Calculated properties

wurtzite GaN, vacancy–S defect pair (V_N–S_N), charge +1, spin 1/2, about C1 symmetry, nucleus: Ga with 3 N at 1.95 to 1.96 Å and 1 Ga at 2.62 Å, 3.27 Å from the atom with the most spin / HSE06 / quadrupole coupling eQVzz/h of ⁶⁹Ga 31.2 MHz / field-gradient asymmetry η 0.07 / net spin on the atom (in its Voronoi cell) 0.097 electrons / net s spin on the atom (in its PAW sphere) 0.021 electrons / net p spin on the atom (in its PAW sphere) 0.034 electrons / net d spin on the atom (in its PAW sphere) 0.012 electrons
p(2×2) asymmetric-dimer reconstruction of clean Ge(100), C atom (bonded to 3 F and C) of intact adsorbed CF3COOH, coverage = 0.78/nm2 / PBEsol ΔSCF on r²SCAN+rVV10 geometries (remark: not checked against measurements; less sure, as electrons probably drifted into a level that the hole pulls down) / core-level C 1s binding-energy shift (relative to C bonded to 3 F and C in gaseous CF3COOH) -2.91 eV
zinc-blende GaP (F-43m), Rh on the Ga site (Rh_Ga), growth conditions chosen to minimise the dopant's formation energy, chemical potentials of -1.01 eV (Rh) and -0.45 eV (Ga) referenced to the elements / r²SCAN with HSE06 band edges (remark: not checked against measurements) / formation energy with Fermi level at valence band top (charge +2) 1.52 eV / formation energy with Fermi level at valence band top (charge +1) 1.60 eV / formation energy with Fermi level at valence band top (charge 0) 2.13 eV / formation energy with Fermi level at valence band top (charge -1) 3.41 eV / formation energy with Fermi level at valence band top (charge -2) 5.07 eV / formation energy with Fermi level at valence band top (charge -3) 7.56 eV
zinc-blende GeSi, O on the Ge site (O_Ge), ordered supercell, q = -1, 1 unpaired electron, off-site O (interstitial–vacancy-like) / PBEsol (remark: from a small supercell, whose images affect the defect strongly) / distance from O to Si (the 2 nearest Si among the neighbors of O and of its starting site) 1.68 Å / distance from O to Si (the 3rd to 4th nearest Si among the neighbors of O and of its starting site) 3.04 Å
amorphous In-Ga oxide (In:Ga = 3:1), In atom (bonded to 6 O; 3.83 Å from the defect) at an O vacancy (charge 0; the missing O was bonded to 3 In and 1 Ga; nearest metals In at 1.8 Å, In at 2.0 Å, Ga at 2.1 Å, In at 2.7 Å and Ga at 3.7 Å) / r²SCAN (remark: such values missed their lab check, which had only other elements; a learned potential made the glass; it may ionize in a larger cell) / quadrupole coupling C_Q of ¹¹⁵In -168 MHz / field-gradient asymmetry η 0.50
near-interfacial interstitial C in a stack of nitrided SiO2 on the polar faces of 4H-SiC, 2.2 Å into the amorphous SiO2 from interface 2, the C face, (000-1), of 4H-SiC against nitrided SiO2, bonded to 1 O + 1 Si at charge +2, bonded to 1 O + 2 Si at charge -2 / HISS (remark: one site in one model; includes a wider rearrangement of the stack; its rebonding leaves an atom further out short of a bond; the defect moves or rebonds away from this site; not converged with the cell's size; the same calculation in HSE06 missed its lab check) / effective correlation energy U (charge 0) 3.01 eV / effective correlation energy U (charge -1) -0.03 eV
amorphous HfO2 with 6.7 OH per nm², surface O atom (bonded to H and 3 Hf; 1.6 Å below the adsorbate-free surface's top heavy atom) beside the adsorbed product of the step O-H* + Ta(NMe2)5 → O-Ta(NMe2)4* + HNMe2, coverage 0.84 per nm² / r²SCAN on r²SCAN+rVV10 geometries (remark: one small patch, and a learned potential made the glass; the product may have lower forms) / Bader charge of O (ground state) -1.35 e / Bader charge of O (with the core hole, counting its charge) -0.84 e
threefold-coordinated Si defect (bonded to three Si) to which S is added, near the interface of HfO2 on (001)-oriented Si, 0.6 Å below the upper HfO2/Si(001) interface (interface 1), in the Si / HSE06 (remark: one site in one model; the site was built around H, so may be tight; a lower structure may be missing; the passivant also bonds to other atoms; a nearby site is lower; a lower state of another sort isn't counted; its depth differs with its charge; not checked against measurements) / binding energy (positive if bound) relative to a free S atom (charge -1 before and after) 3.53 eV
amorphous SiO2 surface model (OH coverage = 4.1 nm⁻²), band of the umbrella of CH3 bonded to N (2 modes per cell) at the reacting site before the step (O)2Hf(NEtMe)2* + H2O → (O)2Hf(NEtMe)(OH)* + HNEtMe (earlier: Hf(NEtMe)4 binds at O-H and loses NEtMe as HNEtMe, then the grafted group loses NEtMe as HNEtMe to another O-H), 1.5 nm² surface cell / rev-vdW-DF2 (remark: not checked against measurements; one small patch, and a learned potential made the glass) / infrared intensity (per cell, field normal to the surface) 1.0 km/mol
amorphous SiO2 with one OH group per six Si atoms (Si36O75H6 model), reaction Si-OH + HBr → Si-Br + H2O of one molecule with one Si-OH bond, cleavage of one 1.62 Å bond chosen for a low-lying transition state, between an attacked Si bonded to 4 O and a leaving O bonded to 1 H and 1 Si with a bond angle of 124° / rev-vdW-DF2 on r²SCAN+rVV10 geometries (remark: barely checked against measurements; the glass is a bond-switching model; probably about 0.2 eV too low, to judge by coupled cluster on molecules) / transition-state energy (relative to the free gas and the empty glass) 0.78 eV / activation barrier (from the molecule's lowest state beside the bond) 0.72 eV
near-interface Si dangling bond with three Si back-bonds at Si2N2O/Si(001), 1.0 Å into the Si from interface 2, total charge 0, reaction: Si• + H2O → Si-OH + H / HSE06 + transition-state theory with a kT/h prefactor (remark: one path at one site in one model; the bonds that change differ from those named; the released atom ends up bonded, not free; not checked against measurements) / log10 of the zero-point-corrected reverse rate per second (at 125 °C) -2.1 / log10 of the zero-point-corrected reverse rate per second (at 400 °C) 4.3
B4C (Cm), As on C's site, on the 2a site with 6 B neighbours at a mean 1.74 Å / DD-RSH-CAM / distance from the As atom to its nearest neighbour, B (charge -3) 1.91 Å / displacement of the As atom from the lattice site (charge -3) 0.66 Å
a parallel bilayer of GaSe sliding from AbbA BccB to AbbA CaaC stacking, at +4% biaxial strain, sites lettered from the bottom, anions in capitals / optB86b-vdW (remark: not checked against measurements; sensitive to the choice of valence shells) / interlayer binding energy 18.57 meV/Å² / sliding barrier 18.96 meV per unit cell / sliding barrier per area 1.422 meV/Å² / peak interlayer shear stress 317 MPa
near-interface V_O–S defect in the a-Al2O3/β-Ga2O3(-201) stack, 1.1 Å from interface 1 on the β-Ga2O3 side / HISS (remark: one site in one model; the same calculation in HSE06 missed its lab check) / transition level above valence band of β-Ga2O3 (+2/0) 2.46 eV
the gas-phase dissociative ionization e⁻ + Mn(MeCp)(CO) → Mn(MeCp) + CO⁺ + 2 e⁻ / CCSD(T)//ωB97X-D3(BJ) (remark: not checked against measurements; spin-contaminated) / thermochemical threshold energy at 0 K 14.47 eV
a-InGaZnO (In:Ga:Zn = 3:1:1), O atom (neighbours Ga at 1.96 Å (which has 3 O), In at 2.15 Å (4 O), In at 2.23 Å (5 O), In at 2.35 Å (6 O); 2.56 Å from the defect) at an O vacancy with one H 2.4 Å away (charge 0; as H on metal; the missing O was bonded to 3 In and 1 Ga; the metals nearest to the vacant site are Ga at 1.6 Å, In at 2.3 Å, In at 2.5 Å, In at 3.6 Å and Ga at 3.8 Å) / LAK on r²SCAN geometries (remark: a learned potential made the glass; it may ionize in a larger cell; this form is never the stable one in HSE06) / net s spin on the atom (in its PAW sphere) 0.013 electrons / net p spin on the atom (in its PAW sphere) 0.064 electrons